Simulation summary

1. α-quartz SiO2, Au on the Si site (Au_Si): DD-RSH-CAM (remark: this charge state isn't settled) nearest-neighbour Au–O distance, charge state +3 1.86 Å, Au displacement from the ideal lattice site, charge state +3 1.69 Å, nearest-neighbour Au–O distance, charge state +2 1.88 Å, Au displacement from the ideal lattice site, charge state +2 1.69 Å, nearest-neighbour Au–O distance, charge state 0 1.89 Å, Au displacement from the ideal lattice site, charge state 0 0.20 Å
2. gaseous tetraethoxygermane (Ge(OEt)4), C atom (bonded to 3 H and C; one of 4 alike), isolated molecule: r2SCAN on r2SCAN+rVV10 geometries ground-state Bader charge of C 0.01 e, final-state partial charge on C from Bader analysis, including the charge of the core hole -1.10 e
3. ferroelectric LiTaO3 (R3c, rhombohedral), Hf on the Ta site (Hf_Ta): DD-RSH-CAM (remark: a further charge may be stable; this method missed its lab check) max. stable charge state q 3 e, lowest charge state that is stable -1 e
4. reaction CH3OH* → CH3O* + H* on Ru/Si-terminated CsCl-type RuSi(110): rev-vdW-DF2 (remark: not checked against measurements) reaction energy relative to isolated adsorbed species, without coadsorbate interactions -0.18 eV
5. reaction MoH2(EtCp)2* + H* → MoH2(EtCp)* + EtCpH* on Mo(110), EtCpH: 1-ethylcyclopentadiene: rev-vdW-DF2 (remark: this method puts whole depositions too far uphill) reaction energy relative to isolated adsorbed species, without coadsorbate interactions 0.32 eV
6. amorphous ZrO2/amorphous Al2O3 heterostructure, Al atom (bonded to 3 O at 1.79 to 1.84 Å and 1 Al at 2.62 Å; 1.5 Å from the defect's centre; 4.7 Å into the amorphous Al2O3 from the interface) at an O vacancy (charge 0; 5.2 Å into the amorphous Al2O3 from the interface) in a stack: HSE06 ΔSCF (remark: atoms' shifts narrowly missed their lab check; one small model of the interface; the frozen core made Al's shifts 12% off in test molecules) Al 2p chemical shift from the average binding energy in the bulk-like region of the amorphous Al2O3 in the absence of the defect -1.25 eV
7. gaseous Ni(CO)2(PF3), name: dicarbonyl(trifluorophosphine)nickel: binary-encounter-Bethe (BEB) theory on Hartree-Fock orbitals with an ωB97M-V threshold (remark: not checked against measurements; its ionization threshold is unsure; Hartree-Fock's electronic state may differ from DFT's) maximum total electron-impact ionization cross section 13.0 Å², position of the maximum in the electron ionisation cross-section 116 eV
8. gas-phase reaction VH4 + NH3 → VH3(NH2) + H2: r2SCAN-D4//PBE0-D3(BJ) (remark: not checked against measurements; the reactants first form a complex; the barrier from the reactants' complex may be much higher) ΔH‡ (298 K), one step, relative to separated reactants -68.2 kJ mol⁻¹
9. F⁻ formation from gaseous TaHF3 by electron-induced ion-pair dissociation, leaving TaHF2⁺: ωB97M-V//ωB97X-D3(BJ) (remark: not checked against measurements) thermochemical threshold E_th(0 K) 10.81 eV
10. amorphous Ga-Zn-O with Ga:Zn = 5:1, Ga atom (neighbours O at 1.82, 1.84, 1.86 and 1.89 Å; nearest metal Ga at 2.84 Å; 2.54 Å from the defect) at interstitial H (charge 0; as H on metal; nearest metals Ga at 2.0 Å, Ga at 2.1 Å, Ga at 2.3 Å, Ga at 2.5 Å and Ga at 3.0 Å): HSE06 on r2SCAN geometries (remark: a learned potential made the glass; this form is never the stable one in HSE06) s-orbital spin population in the atom's PAW sphere -0.002 electrons, p-projected spin density integrated over the atomic PAW sphere -0.004 electrons, on-site d spin population (PAW sphere) -0.001 electrons
11. wurtzite ZnO (P63mc, hexagonal), interstitial F (F_i): DD-RSH-CAM (remark: a lower state may be missing; a further charge may be stable; this method missed its lab check) max. stable charge state q 1 e, lowest charge state that is stable -1 e
12. planar-constrained hexagonal h-GaN with 16.7% of the cations replaced by Zn and 8.33% by Nb, stress-free, one quasi-random Ga36Zn8Nb4N48 cell: r²SCAN (remark: not checked against measurements) total energy difference with respect to the wurtzite phase 374.7 meV per formula unit
13. the reaction Ir(EtCp)(cod)* → Ir(EtCp)* + cod* on Ir(211), cod: 1,5-cyclooctadiene: harmonic transition-state theory on r2SCAN+rVV10//rev-vdW-DF2 (remark: the same calculation in rev-vdW-DF2 missed its lab check on barriers; the barrier may be far too high, as the path may not begin at the reactant's lowest pose; the saddle is mainly another motion than the bond's breaking) log10(k_f/s⁻¹) at 200 °C -29.1, log10(k_f/s⁻¹) at 300 °C -21.3, log10(k_f/s⁻¹) at 400 °C -15.8, log10 of the reverse rate constant in s⁻¹ at 300 °C, per site at unit coverages -36.9, log10 γ at 300 °C, γ = reaction probability per gas-surface collision 0.0
14. TaC (Fm-3m, cubic), F bound to the Ta vacancy, F next to 5 Ta and 7 C, host C displaced off the lattice sites: RPBE on rescaled r2SCAN geometries (remark: not checked against measurements) interstitial F–vacancy binding energy without zero-point correction (positive = attractive) 3.03 eV, F–vacancy binding energy (relative to interstitial F, positive for attraction, with r2SCAN ZPE correction) 3.05 eV
15. aqueous cleavage of the Si-Si bond of SiH2-SiH2 in the ring SiH2(SiH2)3 (a cluster model of amorphous silicon) by F⁻, 3 further explicit waters, etchant at 1 mol/L, associative path: PBE0-D3(BJ)/SMD//B3LYP-D4 (remark: this method missed its lab check; no saddle was found, so a constrained structure stands in for it) G(TS3, Si-O forming) − G(separated reactants) at 25 °C 47.0 kJ mol⁻¹
16. InGaZnO4 quenched into the amorphous state at 3 K ps⁻¹, Ga atom (bonded to 5 O; 3.80 Å from the defect) at an O vacancy holding two H (charge 0; as two H on metals; the missing O was bonded to 1 In, 1 Ga and 2 Zn; nearest metals Ga at 1.9 Å, Zn at 2.2 Å, In at 2.4 Å, Zn at 2.5 Å and Ga at 3.5 Å): r²SCAN (remark: not checked against measurements; a learned potential made the glass; with the core hole its sign may differ) initial-state Ga 1s core-level binding energy shift relative to the Ga average in the defect-free film -0.39 eV, change in the atom's initial-state Ga 1s binding energy on introducing the defect -0.01 eV